Computed values

[transition-state theory on rev-vdW-DF2//r2SCAN+rVV10] a-Ta2O5 with an OH site density of 4.7 sites/nm², reaction [C2H3O2]* + MoCl5 → Cl* + [C2H3O2]MoCl4* at a full inhibitor layer of acetic acid (bound by AcOH + OH* → C2H3O2* + H2O; 3.9 per nm²), in-plane cell area 1.27 nm², pressure of the gas 10 Pa (remark: not checked against measurements; from a constrained structure, not a true saddle; one patch of a glass that a learned potential made; the slab has a lower form; with estimated vibrations): Arrhenius Ea of the reaction from the adsorbed state at 400 °C = 0.63 eV, base-10 logarithm of the unimolecular rate constant from the adsorbed state in s⁻¹ at 400 °C = 8.5, log10 of the gross forward rate per site in s⁻¹ at 400 °C, not corrected for the reverse reaction = 3.7
[r2SCAN+rVV10 on rescaled rev-vdW-DF2 geometries] Sb_Ni substitutional defect 4.4 Å beneath the Ni-terminated (100) surface of δ-Ni2Si, crystal axes b, a, c in order of increasing length (remark: the same calculation in rev-vdW-DF2 missed its lab check on pure metals; the clean slab may be magnetic; run without spin, though it may be magnetic): energy to replace one nickel atom with antimony, referred to gaseous SbH3 less 3/2 H2 and to ferromagnetic solid nickel = 2.70 eV
[LDA] monoclinic (P21/c) HfO2 with Ca on 3.12% of the cation sites and compensating vacancies on 1.56% of the O sites, clamped to the polar phase's (001) plane at -3% biaxial strain, in its own lowest orientation, one quasi-random Hf31CaO63 cell (remark: not checked against measurements): ΔE relative to the polar Pca2_1 film = -29.8 meV per formula unit
[PBEsol] wurtzite GaN, stress-free (remark: the same calculation in r2SCAN+rVV10 missed its lab check): ion-clamped dielectric constant perpendicular to c = 5.84, optical dielectric constant along the c-axis = 6.03
[optB86b-vdW] a 5-layer stack of WS2 in AbA BcB AbA CaC AbA stacking, sites lettered from the bottom, anions in capitals (remark: not checked against measurements): theoretical band gap = 1.10 eV
[scalar-relativistic r2SCAN] homonuclear pair of neutral titanium atoms in isolation, lowest-energy state found, separate α and β spatial orbitals: 2M_S at R = 0.2 Å = 0.00, 2M_S at R = 0.25 Å = 0.00, 2M_S at R = 0.3 Å = 0.00, 2M_S at R = 0.35 Å = 0.00, 2M_S at R = 0.4 Å = 0.00, 2M_S at R = 0.45 Å = 0.00
[r2SCAN+rVV10] SiMe2Cl2 adsorbed on Si(100)-(2×1), with one H on each dimer atom, molecularly adsorbed at 0.85 per nm²: Bader charge on the adsorbate (net, positive for electron loss) = -0.01 e, adsorbate-induced shift of the vacuum level = -0.68 eV
[r2SCAN on r2SCAN+rVV10 geometries] regular-density glassy SiO2 (structure created by bond switching), reaction Si-O + NH3 → Si-NH2 + H-O of one molecule with one Si-O bond, for cleavage of one 1.63 Å bond selected for a low transition-state energy, where the attacked Si has 4 O neighbors and the departing O has 2 Si neighbors, with an Si–O–Si angle of 133° (remark: not checked against measurements; the glass is a bond-switching model; other bonds change too): energy of the pre-reaction complex relative to the gas-phase molecule and the bare glass = -0.35 eV
[transition-state theory on r2SCAN+rVV10] isolated Au adatom at the A-type step (square microfacet) of Cu(111) (remark: this method missed its lab check on barriers): Γ_hop per path for step descent at 25 °C = 7100 s⁻¹, Γ_hop per path for step descent at 100 °C = 320000 s⁻¹, Γ_hop per path for step descent at 250 °C = 2.5e+07 s⁻¹, Γ_hop per path for step descent at 400 °C = 2.7e+08 s⁻¹
[harmonic transition-state theory on r2SCAN+rVV10//rev-vdW-DF2] RhHF5(ads) → RhF5(ads) + H(ads) on the Rh(111) surface (remark: the same calculation in rev-vdW-DF2 missed its lab check on barriers; the slab's lower magnetic state isn't used): log10 of the forward rate constant in s⁻¹ at 200 °C = 12.9, log10 of the forward rate constant in s⁻¹ at 300 °C = 12.9, log10 of the forward rate constant in s⁻¹ at 400 °C = 12.9, log₁₀(k_−1/s⁻¹), reverse step, per site with θ = 1 for each reacting adsorbate, T = 300 °C = 4.9
[transition-state theory on r2SCAN+rVV10] adsorbed Ir monomer on Ta(110) stretched biaxially by 3% (remark: not checked against measurements; the program warned about an electronic state): adatom hop rate per path along the easy diffusion direction at 25 °C = 0.0079 s⁻¹, adatom hop rate per path along the easy diffusion direction at 100 °C = 5.5 s⁻¹, adatom hop rate per path along the easy diffusion direction at 250 °C = 9700 s⁻¹, adatom hop rate per path along the easy diffusion direction at 400 °C = 610000 s⁻¹
[r2SCAN+rVV10 with HSE06 band edges] hexagonal BN, Rh_B, chemical potentials referenced to the elemental phases (remark: not converged with the cell's size; not checked against measurements): formation energy with the Fermi level at midgap = 7.52 eV, most stable charge state with the Fermi level at midgap = 0.00 e
[PBEsol (partly with r2SCAN force constants) + T-matrix and Boltzmann transport] cubic BAs, Cr_B, defect conc. 1E20/cm3, q = +1, 2 unpaired e⁻, excl. free-carrier scattering (remark: the same calculation in r2SCAN missed its lab check on dopants that give free carriers; leaves out scattering by the defect's spin or reorientation; from a small supercell, whose images affect the defect strongly): κL (300 K, defect mass perturbation only) = 354 W m⁻¹ K⁻¹, lattice thermal conductivity κL at 300 K including only the force-constant perturbation of the defect = 130 W m⁻¹ K⁻¹
[r2SCAN with spin–orbit coupling] orthorhombic YNi4Si (Cmmm), after r2SCAN structural relaxation, unit cell with c < a < b: average Fermi velocity = 4.40 ×10⁵ m/s
[PBEsol] the Σ5 (201) twin boundary in B20 CoSi (remark: not checked against measurements): work of separation of the interface = 3.90 J/m2
[B2GP-PLYP-D3(BJ)//ωB97X-D3(BJ)] gas-phase dissociation PH(NHMe)2 → P(NHMe)2 + H (remark: not checked against measurements): bond dissociation energy at 0 K = 3.20 eV
[B3LYP-D4/C-PCM] second transition state in the aqueous cleavage of the Si-O bond of SiH(OSiH3)2-OSiH3 (a cluster model of hydrogen silsesquioxane) by water, 3 further explicit waters, in pure water, associative path; at this point: H transfer: silicon–oxygen separation along the bond to the leaving group = 1.763 Å, modulus of the imaginary frequency ωi = 370 cm-1
[PBE0-D3(BJ)/SMD//B3LYP-D4 with no outer waters and a literature proton hydration energy] reaction [Rh(OH)(H2O)5]²⁺ ⇌ [Rh(OH)2(H2O)4]⁺ + H⁺ in aqueous solution (remark: the same calculation in ωB97M-V/SMD missed its lab check; the method's mean absolute error on like measurements is 4.1 log units): negative base-10 logarithm of the acid dissociation constant at 25 °C = 1.6
[r2SCAN] hexagonal MgIr2 (P6_3/mmc), geometry optimized at the r²SCAN level: ballistic conductance per unit area across the (0001) plane = 0.614 ×10¹⁵ S/m², ballistic conductance per unit area across the (10-10) plane = 0.672 ×10¹⁵ S/m², ballistic conductance per unit area across the (11-20) plane = 0.679 ×10¹⁵ S/m², ballistic conductance per unit area across the (10-11) plane = 0.704 ×10¹⁵ S/m²
[ωB97M-V without VV10//ωB97X-D3(BJ)] gaseous SiH(NHtBu), name: (tert-butylamido)hydridosilicon (remark: not checked against measurements): isotropic static electronic polarizability = 13.8 Å³
[transition-state theory on rev-vdW-DF2//r2SCAN+rVV10] a-TiO2 with an OH site density of 4.1 sites/nm², reaction O-[C4H12NSi]* + Ti(NMe2)4 → O-Ti(NMe2)3* + [C4H12NSi]NMe2* (Ti(NMe2)4 = tetrakis(dimethylamido)titanium) at a full inhibitor layer of bis(dimethylamino)dimethylsilane (bound by SiMe2(NMe2)2 + H* → SiC4H12N* + C2H7N; 2.0 per nm²), less one molecule per cell,, in-plane cell area 1.46 nm², pressure of the gas 10 Pa (remark: not checked against measurements; from a constrained structure, not a true saddle; one patch of a glass that a learned potential made; the true top may be higher; with estimated vibrations): base-10 logarithm of the unimolecular rate constant from the adsorbed state in s⁻¹ at 250 °C = -4.6
[DD-RSH-CAM] alpha-As2Te3, F_Te, 4i site, CN = 3 (As), mean d = 2.82 Å (remark: this method missed its lab check): most positive stable charge state = 1 e, minimum stable charge state = -1 e
[r2SCAN+rVV10] (-111)-oriented monoclinic ZrO2 after surface hydroxylation (4.5 × 10¹⁴ OH/cm² in bridging sites), N atom (in C9H24HfN3; bonded to 2 C and Hf) of the adsorbed product of the step O-H* + Hf(NEtMe)4 → O-Hf(NEtMe)3* + HNEtMe, adsorption density 0.75 nm⁻² (remark: the product may have lower forms): shortest N–C bond length = 1.45 Å, maximum N–C bond length = 1.46 Å, bond length d(N-Hf) = 2.07 Å, height h above the top non-H atom of the adsorbate-free slab = 3.2 Å
[rev-vdW-DF2] SiH2Cl2(ads) → SiH2Cl(ads) + Cl(ads) on Si-terminated TaSi2(10-12): stretched Si-Cl bond length in the TS geometry (bond breaking) = 2.61 Å, imaginary frequency of the transition state (magnitude, rigid slab) = 134 cm-1, net atomic Bader charges summed over the adsorbate in the transition state = -1.00 e, E_ZPE(TS) − E_ZPE(IS) = -0.02 eV
[PBE0-D3(BJ)] the gas-phase reaction Ir(EtCp)(cod) → Ir(cyclo[C(CH2)CHCHCHCH])(cod) + CH3, cod: 1,5-cyclooctadiene (remark: not checked against measurements): enthalpy of reaction at 298 K = 327.0 kJ/mol, reaction entropy at 298 K and 1 bar = 172 J/(mol K)
[DD-PBE0 on HSE06 geometries] beta-Si3N4 (P6_3/m), Ge_N, charge 0, spin 1/2, on the N site with 3 Si at a mean 1.73 Å, about C3h symmetry, nucleus: Si with 4 N at 1.74 to 1.76 Å, 3.37 Å from the atom with the most spin, mean of 6 alike (remark: this charge is never the stable one): atomic spin population (Voronoi partitioning) = 0.002 electrons
[ωB97M-V//r2SCAN+rVV10] AlN(10-10) with full NH2 coverage of the surface Al sites and full H coverage of the surface N sites (one per site), reaction N-H* + AlMe2(OiPr) → N-AlMe(OiPr)* + CH4 (first ligand exchange), A = 0.93 nm² per surface cell (remark: not checked against measurements; other bonds change too): reaction energy with both reactants and products at infinite separation = -2.45 eV, ΔE_rxn from the separated reactants to the adsorbed products, prior to desorption = -2.69 eV, desorption energy of the gaseous product = 0.23 eV
[ωB97M-V//ωB97X-D3(BJ)] dissociative electron attachment to gas-phase TaCl3(NH2) yielding Cl⁻ and TaCl2(NH2) (remark: not checked against measurements; a ground state's spin is unsure; spin-contaminated): thermochemical threshold at 0 K = 0.82 eV
[ωB97M-V//ωB97X-D3(BJ)] electron-impact ion-pair formation from gas-phase GeH(SiH3) giving Ge(SiH3)⁺ and H⁻ (remark: not checked against measurements): thermochemical threshold at 0 K = 9.55 eV
[r2SCAN+rVV10] Ba-doped antipolar orthorhombic Pbca Hf0.5Zr0.5O2 with 9.38% Ba on the cation sites and 4.69% charge-compensating O vacancies on the O sites, 0 GPa, Zr15Hf14Ba3O61 quasirandom supercell, single configuration: Q_Bader(Ba), mean = 1.54 e, Q_Bader(Hf), mean = 2.71 e, Q_Bader(Zr), mean = 2.67 e, Q_Bader(O), mean = -1.35 e
[r2SCAN-D4//ωB97X-D3(BJ)] gaseous HfCl2I, name: dichloroiodohafnium (remark: not checked against measurements; probably a little low, as the bonds to iodine come out too short): electron affinity (vertical) = 1.10 eV, E(neutral) − E(anion) at the anion's equilibrium geometry = 1.23 eV
[r2SCAN+rVV10] NH3 adsorbed on bare TiN(111), ending in Ti, coverage 1.08 per nm², intact (remark: the slab's magnetism is unchecked; the slab's magnetism is probably much exaggerated): Bader charge on the adsorbate (net, positive for electron loss) = -0.02 e, adsorption-induced work function change = -0.76 eV, absolute Hirshfeld spin moment of the adsorbate = 0.14 μB